DFT results

With OFR2, we obtain for β-Mo2N a spin magnetic moment μ_S on the molybdenum atom of 0.00 μ_B.
Calculations on Mo2S3 (space group P21/m) with AM05 yield a spin magnetic moment μ_S on the molybdenum atom of 0.00 μ_B.
With revPBE, we obtain for Mo5Ge3 (space group P63/mcm) a spin magnetic moment μ_S on the molybdenum atom of 0.00 μ_B.